Computed values

Crystal  Space group  Theory  Result
La8CuIn2  C2/m  r²SCAN  electric field gradient (EFG) Vzz at copper nuclei 3.81 ×10²¹ V/m²; EFG asymmetry parameter η at the Cu site 0.27; magnitude of CQ(Cu) 20.2 MHz; maximum copper nuclear quadrupole resonance (NQR) frequency 10.2 MHz; electric field gradient (EFG) Vzz at indium nuclei -5.96 ×10²¹ V/m²; EFG asymmetry parameter η at the In site 0.84
aragonite-type europous carbonate  -  r²SCAN  electric field gradient (EFG) Vzz at europium nuclei 2.64 ×10²¹ V/m²; EFG asymmetry parameter η at the Eu site 0.14; magnitude of CQ(Eu) 57.5 MHz; maximum europium nuclear quadrupole resonance (NQR) frequency 17.2 MHz; electric field gradient (EFG) Vzz at carbon nuclei 2.88 ×10²¹ V/m²; EFG asymmetry parameter η at the C site 0.02
BaTh(PO4)2  C2  r²SCAN  electric field gradient (EFG) Vzz at barium nuclei -10.7 ×10²¹ V/m²; EFG asymmetry parameter η at the Ba site 0.01; magnitude of CQ(Ba) 61.3 MHz; maximum barium nuclear quadrupole resonance (NQR) frequency 30.7 MHz; electric field gradient (EFG) Vzz at thorium nuclei -42.1 ×10²¹ V/m²; EFG asymmetry parameter η at the Th site 0.11
K2Zn2MnTe4  C2/m, No. 12  r²SCAN+rVV10  electric field gradient (EFG) Vzz at potassium nuclei -0.34 ×10²¹ V/m²; EFG asymmetry parameter η at the K site 0.21; magnitude of CQ(K) 0.503 MHz; maximum potassium nuclear quadrupole resonance (NQR) frequency 0.253 MHz; electric field gradient (EFG) Vzz at zinc nuclei -2.72 ×10²¹ V/m²; EFG asymmetry parameter η at the Zn site 0.29
AgTiO(AsO4)  C2/c, No. 15  r²SCAN  electric field gradient (EFG) Vzz at arsenic nuclei -1.32 ×10²¹ V/m²; EFG asymmetry parameter η at the As site 0.74; magnitude of CQ(As) 9.90 MHz; maximum arsenic nuclear quadrupole resonance (NQR) frequency 5.38 MHz
ZrNi2Pd  P4/mmm  r²SCAN  electric field gradient (EFG) Vzz at zirconium nuclei 0.48 ×10²¹ V/m²; EFG asymmetry parameter η at the Zr site 0.00; magnitude of CQ(Zr) 2.06 MHz; maximum zirconium nuclear quadrupole resonance (NQR) frequency 0.617 MHz; electric field gradient (EFG) Vzz at nickel nuclei -3.96 ×10²¹ V/m²; EFG asymmetry parameter η at the Ni site 0.67
KMgRuCl6  P312, No. 149  r²SCAN+rVV10  electric field gradient (EFG) Vzz at chlorine nuclei 14.1 ×10²¹ V/m²; EFG asymmetry parameter η at the Cl site 0.62; magnitude of CQ(Cl) 27.9 MHz; maximum chlorine nuclear quadrupole resonance (NQR) frequency 14.9 MHz
Y4Ga2O  P21/m, No. 11  r²SCAN  electric field gradient (EFG) Vzz at oxygen nuclei 0.44 ×10²¹ V/m²; EFG asymmetry parameter η at the O site 0.48; magnitude of CQ(O) 0.272 MHz; maximum oxygen nuclear quadrupole resonance (NQR) frequency 0.078 MHz
AlCr3VS8  R3m, No. 160  r²SCAN  electric field gradient (EFG) Vzz at aluminum nuclei -0.148 ×10²¹ V/m²; EFG asymmetry parameter η at the Al site 0.09; magnitude of CQ(Al) 0.525 MHz; maximum aluminum nuclear quadrupole resonance (NQR) frequency 0.157 MHz; electric field gradient (EFG) Vzz at chromium nuclei 1.75 ×10²¹ V/m²; EFG asymmetry parameter η at the Cr site 0.98
L10 PdCd  -  r²SCAN  electric field gradient (EFG) Vzz at palladium nuclei 4.12 ×10²¹ V/m²; EFG asymmetry parameter η at the Pd site 0.00; magnitude of CQ(Pd) 65.7 MHz; maximum palladium nuclear quadrupole resonance (NQR) frequency 19.7 MHz; electric field gradient (EFG) Vzz at cadmium nuclei -3.92 ×10²¹ V/m²; EFG asymmetry parameter η at the Cd site 0.00
Ti4CoSb2  I4/mcm  r²SCAN  electric field gradient (EFG) Vzz at titanium nuclei 2.34 ×10²¹ V/m²; EFG asymmetry parameter η at the Ti site 0.15; magnitude of CQ(Ti) 14.0 MHz; maximum titanium nuclear quadrupole resonance (NQR) frequency 2.99 MHz; electric field gradient (EFG) Vzz at cobalt nuclei 0.80 ×10²¹ V/m²; EFG asymmetry parameter η at the Co site 0.00
ZnCrPa2O8  C2/m, No. 12  r²SCAN  electric field gradient (EFG) Vzz at zinc nuclei -14.2 ×10²¹ V/m²; EFG asymmetry parameter η at the Zn site 0.47; magnitude of CQ(Zn) 41.8 MHz; maximum zinc nuclear quadrupole resonance (NQR) frequency 12.0 MHz; electric field gradient (EFG) Vzz at chromium nuclei 9.36 ×10²¹ V/m²; EFG asymmetry parameter η at the Cr site 0.54
Y3Mg3IrCuAl  P-6, No. 174  r²SCAN  electric field gradient (EFG) Vzz at copper nuclei 2.10 ×10²¹ V/m²; EFG asymmetry parameter η at the Cu site 0.00; magnitude of CQ(Cu) 11.2 MHz; maximum copper nuclear quadrupole resonance (NQR) frequency 5.59 MHz; electric field gradient (EFG) Vzz at aluminum nuclei 1.83 ×10²¹ V/m²; EFG asymmetry parameter η at the Al site 0.00
LaY2Pd2Al7  R-3m, No. 166  r²SCAN  electric field gradient (EFG) Vzz at lanthanum nuclei 13.1 ×10²¹ V/m²; EFG asymmetry parameter η at the La site 0.00; magnitude of CQ(La) 65.1 MHz; maximum lanthanum nuclear quadrupole resonance (NQR) frequency 14.0 MHz; electric field gradient (EFG) Vzz at yttrium nuclei -0.14 ×10²¹ V/m²; EFG asymmetry parameter η at the Y site 0.00
Co3RhGa4  Pmmm, No. 47  r²SCAN  electric field gradient (EFG) Vzz at rhodium nuclei 0.67 ×10²¹ V/m²; EFG asymmetry parameter η at the Rh site 0.97
PrNdCu2O2S2  P4mm, No. 99  r²SCAN  electric field gradient (EFG) Vzz at copper nuclei 0.55 ×10²¹ V/m²; EFG asymmetry parameter η at the Cu site 0.67; magnitude of CQ(Cu) 2.93 MHz; maximum copper nuclear quadrupole resonance (NQR) frequency 1.57 MHz; electric field gradient (EFG) Vzz at oxygen nuclei 1.23 ×10²¹ V/m²; EFG asymmetry parameter η at the O site 0.15
LiTlThSe3  Cmcm  r²SCAN+rVV10  electric field gradient (EFG) Vzz at lithium nuclei -0.065 ×10²¹ V/m²; EFG asymmetry parameter η at the Li site 0.40; magnitude of CQ(Li) 0.063 MHz; maximum lithium nuclear quadrupole resonance (NQR) frequency 0.032 MHz; electric field gradient (EFG) Vzz at thallium nuclei 4.52 ×10²¹ V/m²; EFG asymmetry parameter η at the Tl site 0.04
CaYAgSe3  C2/m, No. 12  r²SCAN  electric field gradient (EFG) Vzz at yttrium nuclei 1.05 ×10²¹ V/m²; EFG asymmetry parameter η at the Y site 0.72
KTlWS4  P21/m, No. 11  r²SCAN+rVV10  electric field gradient (EFG) Vzz at tungsten nuclei 4.46 ×10²¹ V/m²; EFG asymmetry parameter η at the W site 0.22
Y2NiRh3Ge4  P-4m2  r²SCAN  electric field gradient (EFG) Vzz at yttrium nuclei 3.50 ×10²¹ V/m²; EFG asymmetry parameter η at the Y site 0.21; electric field gradient (EFG) Vzz at nickel nuclei -1.69 ×10²¹ V/m²; EFG asymmetry parameter η at the Ni site 0.00; magnitude of CQ(Ni) 6.60 MHz; maximum nickel nuclear quadrupole resonance (NQR) frequency 3.30 MHz
MgV4O10  P-1  r²SCAN+U  electric field gradient (EFG) Vzz at magnesium nuclei 2.33 ×10²¹ V/m²; EFG asymmetry parameter η at the Mg site 0.68; magnitude of CQ(Mg) 11.2 MHz; maximum magnesium nuclear quadrupole resonance (NQR) frequency 3.13 MHz
Ca2Cu3Ga4Si  P-4m2  r²SCAN  electric field gradient (EFG) Vzz at calcium nuclei 1.59 ×10²¹ V/m²; EFG asymmetry parameter η at the Ca site 0.58; magnitude of CQ(Ca) 1.57 MHz; maximum calcium nuclear quadrupole resonance (NQR) frequency 0.324 MHz; electric field gradient (EFG) Vzz at silicon nuclei -1.96 ×10²¹ V/m²; EFG asymmetry parameter η at the Si site 0.00
MnFe2Ru  I4/mmm, No. 139  r²SCAN  electric field gradient (EFG) Vzz at ruthenium nuclei -6.07 ×10²¹ V/m²; EFG asymmetry parameter η at the Ru site 0.00; magnitude of CQ(Ru) 67.6 MHz; maximum ruthenium nuclear quadrupole resonance (NQR) frequency 20.3 MHz
Ca2Zn17  R-3m  r²SCAN  electric field gradient (EFG) Vzz at calcium nuclei 0.05 ×10²¹ V/m²; EFG asymmetry parameter η at the Ca site 0.00; magnitude of CQ(Ca) 0.049 MHz; maximum calcium nuclear quadrupole resonance (NQR) frequency 0.011 MHz
C12H23N2P  Cmc21, No. 36  r²SCAN+rVV10  electric field gradient (EFG) Vzz at phosphorus nuclei -14.9 ×10²¹ V/m²; EFG asymmetry parameter η at the P site 0.68
Cs2SnNb6Cl18  R-3, No. 148  r²SCAN+rVV10  electric field gradient (EFG) Vzz at niobium nuclei -8.32 ×10²¹ V/m²; EFG asymmetry parameter η at the Nb site 0.01; magnitude of CQ(Nb) 64.4 MHz; maximum niobium nuclear quadrupole resonance (NQR) frequency 10.7 MHz
CaSnRuO6  P-31c, No. 163  r²SCAN  electric field gradient (EFG) Vzz at calcium nuclei -0.16 ×10²¹ V/m²; EFG asymmetry parameter η at the Ca site 0.00; magnitude of CQ(Ca) 0.154 MHz; maximum calcium nuclear quadrupole resonance (NQR) frequency 0.033 MHz; electric field gradient (EFG) Vzz at tin nuclei 5.15 ×10²¹ V/m²; EFG asymmetry parameter η at the Sn site 0.00
Ba2OSe  Cmc21, No. 36  r²SCAN+rVV10  electric field gradient (EFG) Vzz at oxygen nuclei 2.19 ×10²¹ V/m²; EFG asymmetry parameter η at the O site 0.72; magnitude of CQ(O) 1.35 MHz; maximum oxygen nuclear quadrupole resonance (NQR) frequency 0.375 MHz; electric field gradient (EFG) Vzz at selenium nuclei -5.00 ×10²¹ V/m²; EFG asymmetry parameter η at the Se site 0.45
CuMgVO4  Cmcm, No. 63  r²SCAN  electric field gradient (EFG) Vzz at copper nuclei -5.80 ×10²¹ V/m²; EFG asymmetry parameter η at the Cu site 0.85; magnitude of CQ(Cu) 30.9 MHz; maximum copper nuclear quadrupole resonance (NQR) frequency 17.2 MHz; electric field gradient (EFG) Vzz at magnesium nuclei -0.33 ×10²¹ V/m²; EFG asymmetry parameter η at the Mg site 0.51
Hf4Ti2C3Sb3  C2/c, No. 15  r²SCAN  electric field gradient (EFG) Vzz at titanium nuclei 1.96 ×10²¹ V/m²; EFG asymmetry parameter η at the Ti site 0.22; magnitude of CQ(Ti) 11.7 MHz; maximum titanium nuclear quadrupole resonance (NQR) frequency 2.50 MHz
Sr2GaSn2  C2/m, No. 12  r²SCAN  electric field gradient (EFG) Vzz at gallium nuclei 1.25 ×10²¹ V/m²; EFG asymmetry parameter η at the Ga site 0.63; magnitude of CQ(Ga) 5.17 MHz; maximum gallium nuclear quadrupole resonance (NQR) frequency 2.75 MHz
CoBrF  C2/m, No. 12  r²SCAN+U+rVV10  electric field gradient (EFG) Vzz at cobalt nuclei 7.73 ×10²¹ V/m²; EFG asymmetry parameter η at the Co site 0.28; magnitude of CQ(Co) 78.5 MHz; maximum cobalt nuclear quadrupole resonance (NQR) frequency 16.7 MHz; electric field gradient (EFG) Vzz at bromine nuclei -5.39 ×10²¹ V/m²; EFG asymmetry parameter η at the Br site 0.54